Computed values

According to PBEsol on rescaled r2SCAN geometries, an unsupported (110) film with a thickness of 1.83 nm, made of Al (Fm3̄m) (13 ML, T = 300 K, I ∥ [11̄0]) (remark: not checked against measurements) has a ballistic conductance normalised to width of 32.7 G₀/nm, a ballistic conductance normalised to cross-sectional area of 1.37 ×10¹⁵ S/m², a ballistic conductance per area normalized to the bulk value of 0.943 and a (σ/τ)/(σ/τ)_bulk at equal constant τ of 0.823. At the HSE06 hybrid DFT level, SnCuLi₂ (F4̄3m) (r2SCAN-optimized geometry) shows a v_F (Fermi-surface average) of 11.9 ×10⁵ m/s. According to HISS, an arsenic atom occupying a hafnium lattice site (AsHf) in monoclinic HfO₂ (spin magnetic moments of 1 and 0 μB in charge states 0 and -1, respectively) (remark: one charge is never the lowest (negative U); such values missed their lab check) has an emission linewidth at 0 K for electron capture by the 0 charge state of 0.65 eV. According to LAK on r2SCAN geometries, an O atom (bonded to 2 Ga and 2 Zn; 2.69 Å from the defect) at interstitial H (charge +1; as a hydroxyl; nearest metals Zn at 2.2 Å, Zn at 2.4 Å, Zn at 2.4 Å, Ga at 2.6 Å and Zn at 2.8 Å) in amorphous In-Ga-Zn oxide (In:Ga:Zn = 1:3:6) (remark: such values missed their lab check; a learned potential made the glass; includes a lasting rearrangement of the glass) has a NQCC C_Q for ¹⁷O of -2.60 MHz. At the PBE0-D3(BJ) level, gaseous GeH2(SMe2) shows a r(Ge-H) between the central atom and the ligand of 1.597 Å, a r(Ge-S) between the central atom and the ligand of 2.431 Å, an intrinsic atomic orbital charge on the central Ge of -0.11 e and an atoms-in-molecules (AIM) charge of the central Ge atom of 0.69 e. At the CCSD(T) with measured sublimation enthalpies level, the reaction RuOF4(g) + 2 NH3(g) → Ru(s) + N2(g) + H2O(g) + 4 HF(g) shows a reaction enthalpy at 298 K of -5.52 eV. According to HSE06 (relaxed in HSE06), O at an interstitial site in amorphous In-Ga-Zn oxide (In:Ga:Zn = 1:4:1 at. ratio) (at a site where it rests at charge 0 as a peroxide ion, with O bonded to In at 2.17 Å, In at 2.23 Å, and O bonded to Ga at 1.93 Å, Ga at 2.02 Å, Fermi level at the conduction band minimum, against ½O2) (remark: a learned potential made the glass; not checked against measurements, and a related check on crystals missed; one site in one model) has a defect formation energy E^f[X^q] for q = 0 of 0.97 eV, a defect formation energy E^f[X^q] for q = -1 of 0.15 eV and a defect formation energy E^f[X^q] for q = -2 of -1.31 eV. At the r2SCAN+rVV10 level, a C atom (in a molecule with no bond to the surface; bonded to 3 H and N; one of 8 alike) of intact adsorbed Sn(NMe2)4 on (101)-oriented α-cristobalite SiO₂ with a single-silanol surface concentration of 4.9 × 10¹⁴ cm⁻² (surface coverage 0.61 nm⁻²) shows a shortest C–H bond length of 1.09 Å, a maximum bond distance r_max(C–H) of 1.10 Å, a length of the C–N bond of 1.47 Å and a z − z(top heavy atom of the adsorbate-free surface) of 2.4 Å.